Simulation summary

| crystal | symmetry | system | experiment | method | remark | total (electronic + ionic) dielectric constant |
|---|---|---|---|---|---|---|
| rhombohedral ScCuS2 | R-3m, #166 | - | - | r²SCAN | - | 12 |
| TeO3 | R-3c | +1.6% biaxial strain in the (10-10) plane, other dimensions held | - | r²SCAN | - | 13 |
| tetragonal LiCdPSe4 | I-4, #82 | - | - | r²SCAN | - | 9 |
| Pt4Sn3SiS4 | P1 | - | - | PBEsol | doubtful | 25 |
| tetragonal SrTe3 | P4/mbm, #127 | - | - | PBEsol | doubtful: two programs disagree under PBEsol | 55 |
| rhombohedral Ga3ScO6 | R-3, #148 | - | - | r²SCAN | - | 46 |
| triclinic ZnYGaSe2STe | P1, #1 | - | - | r²SCAN | doubtful: it relaxed to a cell whose proportions differ from the given one's by over 8% | 13 |
| triclinic Mg2Cd2SeS3 | P1, #1 | - | - | PBEsol | - | 10 |
| Be3Zn3S5Se | P3m1 | +2% biaxial strain in the (0001) plane, other dimensions held | - | PBEsol | - | 9 |
| trigonal Mg2HgZnS4 | P3m1, #156 | external pressure of 2 GPa | - | r²SCAN | - | 9 |
| monoclinic HfZrO4 | Pc, #7 | +1% (001) biaxial strain, out-of-plane dimension fixed | Hf0.5Zr0.5O2 (alloy): static permittivity 61 (10 nm film, 1 kHz, zero bias, oxygen-deficient (0.1 s ozone dose), mixed orthorhombic/tetragonal, small-signal capacitance) | r²SCAN | - | 25 |
| tetragonal SnSi6C7 | I-4m2, #119 | - | - | PBEsol | doubtful | 11 |
| cubic SrCaAl4O8 | F-43m, #216 | - | - | r²SCAN | - | 10 |
| tetragonal Mg4SeTe3 | I-42m, #121 | +0.8% (001) biaxial strain | - | r²SCAN | - | 7 |
| Y3AgO6 | P2/m | - | - | PBEsol | doubtful | 19 |
| In2GaAl2P5 | I-4m2 | +0.75% shear strain between [110] and [001] | - | r²SCAN | - | 11 |